First-principles data

LAK on r²SCAN geometries gives an O atom (bonded to 2 Ga and 1 Zn; 2.64 Å from the defect) at an O vacancy holding two H (charge +2; as one H on metal and a hydroxyl; the missing O was bonded to 1 In, 1 Ga and 1 Zn; nearest metals Zn at 1.9 Å, In at 2.1 Å, Ga at 2.7 Å, Zn at 3.4 Å and Zn at 3.4 Å) in amorphous InGaZnO4 of low density (5.53 g/cm³) (remark: such values missed their lab check; a learned potential made the glass) a C_Q (e²qQ/h) of ¹⁷O of 5.54 MHz.
DFT (r2SCAN) predicts that an O atom (bonded to 3 In and 1 Zn at 1.94 to 2.27 Å) in amorphous 3:1:2 indium-gallium-zinc oxide (defect-free, quenched sample 2) (remark: such values missed their lab check; a learned potential made the glass) has a C_Q (e²qQ/h) of ¹⁷O of -3.13 MHz and a quadrupolar asymmetry of 0.88.
DFT (r2SCAN) gives an O atom (bonded to 2 In and 2 Zn; 3.87 Å from the defect) at interstitial H (charge -1; as H on metal; nearest metals In at 1.9 Å, In at 1.9 Å, In at 2.5 Å, In at 2.8 Å and Zn at 3.3 Å) in amorphous In-Ga-Zn oxide (In:Ga:Zn = 5:1:3) (remark: such values missed their lab check; a learned potential made the glass; usually not the lowest form at this charge) a C_Q (e²qQ/h) of ¹⁷O of 2.11 MHz and a quadrupolar asymmetry of 0.67.
r²SCAN with semicore states predicts that an O atom (bonded to 3 In and 2 Zn at 2.04 to 2.40 Å) in amorphous indium zinc oxide with an atomic In:Zn ratio of 1:5 (defect-free, quenched sample 2) (remark: such values missed their lab check; a learned potential made the glass) has a C_Q (e²qQ/h) of ¹⁷O of 2.38 MHz.
LAK on r²SCAN geometries gives an O atom (bonded to 1 In and 2 Ga; 2.91 Å from the defect) at interstitial H (charge -1; as a hydroxyl; nearest metals In at 2.8 Å, In at 2.8 Å, In at 2.9 Å, In at 3.0 Å and In at 3.1 Å) in amorphous In-Ga-Zn oxide (In:Ga:Zn = 2:1:1) (remark: such values missed their lab check; a learned potential made the glass; it may ionize in a larger cell; metals trap two of the electrons, and in HSE06 such forms are almost never as stable as charge +1; includes a lasting rearrangement of the glass) a C_Q (e²qQ/h) of ¹⁷O of 4.53 MHz.
LAK on r²SCAN geometries gives an O atom (bonded to 2 In and 2 Ga; 2.73 Å from the defect) at an O vacancy holding one H (charge -1; as H on metal; the missing O was bonded to 3 In and 1 Ga; nearest metals In at 2.0 Å, Ga at 2.1 Å, In at 2.2 Å, In at 2.4 Å and Ga at 3.2 Å) in amorphous indium gallium oxide with an atomic In:Ga ratio of 1:1 (remark: such values missed their lab check; a learned potential made the glass; it may ionize in a larger cell; metals trap two of the electrons, and in HSE06 such forms are almost never as stable as charge +1) a C_Q (e²qQ/h) of ¹⁷O of -1.85 MHz.
HSE06 on r²SCAN geometries predicts that an O atom (bonded to 2 In and 1 Ga; 3.40 Å from the defect) at an O vacancy (charge +2; the missing O was bonded to 2 In and 1 Ga; nearest metals In at 2.0 Å, In at 2.4 Å, Ga at 2.6 Å, Ga at 3.0 Å and Ga at 3.4 Å) in amorphous 3:2:1 indium-gallium-zinc oxide (remark: such values missed their lab check; a learned potential made the glass) has a C_Q (e²qQ/h) of ¹⁷O of 6.00 MHz.
LAK on r²SCAN geometries gives an O atom (bonded to 2 In and 2 Zn; 3.94 Å from the defect) at an O vacancy holding two H (charge 0; as two H on metals; the missing O was bonded to 3 In and 1 Zn; nearest metals Zn at 2.1 Å, In at 2.2 Å, In at 2.3 Å, In at 2.5 Å and Zn at 3.1 Å) in amorphous 4:2:3 indium-gallium-zinc oxide (remark: such values missed their lab check; a learned potential made the glass) a C_Q (e²qQ/h) of ¹⁷O of -1.92 MHz.
LAK on r²SCAN geometries predicts that an O atom (bonded to 1 In and 2 Zn at 1.88 to 2.06 Å) in amorphous 1:1:2 indium-gallium-zinc oxide (defect-free, quenched sample 3) (remark: such values missed their lab check; a learned potential made the glass) has a C_Q (e²qQ/h) of ¹⁷O of 3.65 MHz.
HSE06 on r²SCAN geometries gives an O atom (bonded to 1 Ga and 2 Zn; 2.78 Å from the defect) at interstitial H (charge +1; as a hydroxyl; nearest metals Zn at 2.4 Å, In at 2.6 Å, In at 2.7 Å, Zn at 2.8 Å and Ga at 2.9 Å) in amorphous 2:2:1 indium-gallium-zinc oxide (remark: such values missed their lab check; a learned potential made the glass; the sign means little, as η is near 1) a C_Q (e²qQ/h) of ¹⁷O of 4.49 MHz.
HSE06 on r²SCAN geometries gives an O atom (bonded to 1 In and 2 Ga at 1.82 to 2.08 Å) in amorphous indium gallium oxide with an atomic In:Ga ratio of 1:2 (defect-free, quenched sample 2) (remark: such values missed their lab check; a learned potential made the glass) a C_Q (e²qQ/h) of ¹⁷O of 5.02 MHz.
LAK on r²SCAN geometries gives an O atom (bonded to 2 Ga and 1 Zn; 2.34 Å from the defect) at an O vacancy holding one H (charge -1; as H on metal; the missing O was bonded to 3 Ga; nearest metals Ga at 1.9 Å, Ga at 1.9 Å, Ga at 2.3 Å, Zn at 3.2 Å and Ga at 3.3 Å) in amorphous Ga-Zn oxide (Ga:Zn = 2:1) (remark: such values missed their lab check; a learned potential made the glass; metals trap two of the electrons, and in HSE06 such forms are almost never as stable as charge +1; the sign means little, as η is near 1) a C_Q (e²qQ/h) of ¹⁷O of 3.76 MHz.
DFT (r2SCAN) gives an O atom (bonded to 3 Ga; 3.26 Å from the defect) at an O vacancy (charge 0; the missing O was bonded to 3 Ga; nearest metals Ga at 1.1 Å, Ga at 1.7 Å, Ga at 2.6 Å, Ga at 3.1 Å and Ga at 3.5 Å) in amorphous Ga2O3 (remark: such values missed their lab check; a learned potential made the glass) a C_Q (e²qQ/h) of ¹⁷O of 6.71 MHz and a quadrupolar asymmetry of 0.10.
DFT (r2SCAN) gives an O atom (bonded to 2 In, 1 Ga and 1 Zn at 1.82 to 2.17 Å) in amorphous 10:1:1 indium-gallium-zinc oxide (defect-free, quenched sample 1) (remark: such values missed their lab check; a learned potential made the glass) a C_Q (e²qQ/h) of ¹⁷O of -2.14 MHz and a quadrupolar asymmetry of 0.62.
HSE06 on r²SCAN geometries predicts that an O atom (bonded to 1 In, 1 Ga and 3 Zn at 1.95 to 2.46 Å) in amorphous In-Ga-Zn oxide (In:Ga:Zn = 2:1:2) (defect-free, quenched sample 3) (remark: such values missed their lab check; a learned potential made the glass) has a C_Q (e²qQ/h) of ¹⁷O of 2.73 MHz.
HSE06 on r²SCAN geometries gives an O atom (bonded to 3 In and 1 Zn; 3.76 Å from the defect) at interstitial H (charge -1; as H on metal; nearest metals Zn at 1.7 Å, In at 2.0 Å, In at 2.8 Å, In at 3.0 Å and Zn at 3.1 Å) in amorphous In-Ga-Zn oxide (In:Ga:Zn = 5:1:6) (remark: such values missed their lab check; a learned potential made the glass; usually not the lowest form at this charge) a C_Q (e²qQ/h) of ¹⁷O of -2.53 MHz.